Simulation summary

## TiSnTaSe6 [P3m1], In on the Sn site (InSn), 1/4 substitution
HSEsol results
density of states N(E) averaged over approximately E_F ± 0.4 eV: 0.264 states/eV per atom

## HfFe4Al [F-43m], W on the Hf site (WHf), 1/4 substitution
MN15-L results
density of states N(E) averaged over approximately E_F ± 0.4 eV: 0.696 states/eV per atom
spin polarisation near the Fermi level: -36.95 %
total spin moment m_s of the cell: 33.22 Bohr magnetons
maximum local spin moment: 2.604 Bohr magnetons

## Sc4PdAg3 [P4/mmm], neutral Sc vacancy (8-fold site), 32-atom cell
r2SCAN meta-GGA results
density of states N(E) averaged over approximately E_F ± 0.4 eV: 0.803 states/eV per atom

## Pt9AlSn2 [P4/mmm], Ni substituting for Pt (site 3 of 4), 1 in 36
r2SCAN meta-GGA results
density of states N(E) averaged over approximately E_F ± 0.4 eV: 0.409 states/eV per atom

## UOs3B2 [P6/mmm], Ir on the Os site (IrOs), x_Ir = 11.1%
r2SCAN meta-GGA results
density of states N(E) averaged over approximately E_F ± 0.4 eV: 0.565 states/eV per atom
spin polarisation near the Fermi level: 33.36 %
total spin moment m_s of the cell: 3.709 Bohr magnetons
maximum local spin moment: 1.796 Bohr magnetons

## Zr3Ta2C5 [C2/m], Hf on the Ta site (HfTa), 1/6 substitution
DFT (PBEsol) results
density of states N(E) averaged over approximately E_F ± 0.4 eV: 0.248 states/eV per atom

## Zr6Sn2O [P4/mnc], Hf on the Zr site (HfZr) (13-fold site), 1/24 substitution
HISS results
density of states N(E) averaged over approximately E_F ± 0.4 eV: 0.455 states/eV per atom

## Nb2Te [C2/m], S on the Te site (STe) (site 2 of 2), 1/12 substitution
HSE06 hybrid DFT results
density of states N(E) averaged over approximately E_F ± 0.4 eV: 0.454 states/eV per atom

## BaSrFe2O6 [P4/mmm]
r2SCAN meta-GGA results
density of states N(E) averaged over approximately E_F ± 0.4 eV: 0.167 states/eV per atom
spin polarisation near the Fermi level: 13.61 %
maximum local spin moment: 3.392 Bohr magnetons

## RuCo2CuAl4 [R-3m], neutral Co vacancy (VCo), 32-atom simulation cell
HSEsol results
density of states N(E) averaged over approximately E_F ± 0.4 eV: 0.360 states/eV per atom

## Rh6SnSb [Fm-3m], neutral Sn vacancy, 32-atom cell
WC results
density of states N(E) averaged over approximately E_F ± 0.4 eV: 1.108 states/eV per atom

## Cu3Sn [I4/mmm], Au on the Cu site (AuCu) (site 2 of 2), 1/24 substitution
r2SCAN+rVV10 results
density of states N(E) averaged over approximately E_F ± 0.4 eV: 0.256 states/eV per atom

## Mg6La2Si3 [P31m], neutral Mg vacancy (VMg) (7-fold site), 66-atom simulation cell
AM05 results
remark: doubtful
density of states N(E) averaged over approximately E_F ± 0.4 eV: 0.326 states/eV per atom

## SrAuZn2Ga [I4mm], neutral Au-on-Zn antisite (AuZn), 25-atom simulation cell
HSE06 hybrid DFT results
density of states N(E) averaged over approximately E_F ± 0.4 eV: 0.392 states/eV per atom

## Sc2RuAl3 [P63/mmc], Cd substituting for Al, 16.7% Cd
SG4 results
remark: doubtful: the average over energy may be far from the value at the Fermi level itself, and can even change the other way
density of states N(E) averaged over approximately E_F ± 0.4 eV: 0.663 states/eV per atom

## Sr2ZnGa3Al4 [P-4m2], neutral Ga-on-Al antisite (GaAl) (site 1 of 3), 40-atom simulation cell
BEEF-vdW results
density of states N(E) averaged over approximately E_F ± 0.4 eV: 0.257 states/eV per atom

## Ce2NiGa10 [I4/mmm], neutral Ni-on-Ga antisite (NiGa) (site 1 of 4), 26-atom simulation cell
DFT (PBEsol) results
density of states N(E) averaged over approximately E_F ± 0.4 eV: 1.566 states/eV per atom
maximum local spin moment: 0.597 Bohr magnetons

## CaLa2Ag6 [P6/mmm]
vdW-DF2 results
density of states N(E) averaged over approximately E_F ± 0.4 eV: 0.712 states/eV per atom

## Fe6Ga2B [P31m], Sn on the Ga site (SnGa), 1/6 substitution
DFT-LDA results
density of states N(E) averaged over approximately E_F ± 0.4 eV: 0.859 states/eV per atom
spin polarisation near the Fermi level: -38.38 %
total spin moment m_s of the cell: 37.96 Bohr magnetons
maximum local spin moment: 2.290 Bohr magnetons

## HfTaSe2Te2 [P2/m]
r2SCAN meta-GGA results
density of states N(E) averaged over approximately E_F ± 0.4 eV: 0.401 states/eV per atom

## TaCo4Al3 [I4/mmm], Ga on the Al site (GaAl) (site 2 of 2), 1/12 substitution
HSE12 results
density of states N(E) averaged over approximately E_F ± 0.4 eV: 0.275 states/eV per atom
spin polarisation near the Fermi level: -30.90 %
total spin moment m_s of the cell: 11.12 Bohr magnetons
maximum local spin moment: 1.185 Bohr magnetons

## Sc4AsP2S [Cmmm]
r2SCAN meta-GGA results
density of states N(E) averaged over approximately E_F ± 0.4 eV: 0.243 states/eV per atom
enthalpy of mixing ΔH_mix from the Cmmm end members Sc4As3S and Sc4P3S: 7.91 meV atom⁻¹

## TiZn6 [R-3m], neutral Zn vacancy (next to 1 Ti and 10 Zn), 28-atom cell
HSE06 hybrid DFT results
density of states N(E) averaged over approximately E_F ± 0.4 eV: 0.334 states/eV per atom

## MnGa [R-3m], Ge on the Ga site (GeGa) (site 1 of 3), 1/13 substitution
r2SCAN+rVV10 results
density of states N(E) averaged over approximately E_F ± 0.4 eV: 0.528 states/eV per atom
spin polarisation near the Fermi level: -27.22 %
total spin moment m_s of the cell: 35.69 Bohr magnetons
maximum local spin moment: 3.238 Bohr magnetons

## Mg4CuGa [C2/c]
r2SCAN+SOC results
density of states N(E) averaged over approximately E_F ± 0.4 eV: 0.350 states/eV per atom

## Mg4Rh2IrAu [C2/m]
SCAN results
density of states N(E) averaged over approximately E_F ± 0.4 eV: 0.353 states/eV per atom

## Sr3Rh8B6 [Fmmm], neutral Rh vacancy (VRh) (site 1 of 3), 34-atom simulation cell
r2SCAN+SOC results
density of states N(E) averaged over approximately E_F ± 0.4 eV: 0.280 states/eV per atom

## Pd2Au7 [P-31m]
rMS-RPBEl results
density of states N(E) averaged over approximately E_F ± 0.4 eV: 0.391 states/eV per atom

## RhCo2Ni3Al6 [P4/mmm], neutral Ni vacancy (VNi) (site 1 of 2), 48-atom simulation cell
r2SCAN+rVV10 results
density of states N(E) averaged over approximately E_F ± 0.4 eV: 0.366 states/eV per atom
spin polarisation near the Fermi level: 10.47 %
total spin moment m_s of the cell: 6.172 Bohr magnetons
maximum local spin moment: 0.865 Bohr magnetons

## Nb2W2S7Te [P3m1], Sb on the Nb site (SbNb) (3-fold site), x_Sb = 25%
HSE06+D3(BJ) results
density of states N(E) averaged over approximately E_F ± 0.4 eV: 0.281 states/eV per atom

## Hf2TaSSe5 [P3m1]
optB88-vdW results
density of states N(E) averaged over approximately E_F ± 0.4 eV: 0.267 states/eV per atom

## ZrW2MoN2 [P4mm], B on the N site (BN) (next to 1 Mo and 5 W), x_B = 12.5%
HSE06 hybrid DFT results
density of states N(E) averaged over approximately E_F ± 0.4 eV: 0.457 states/eV per atom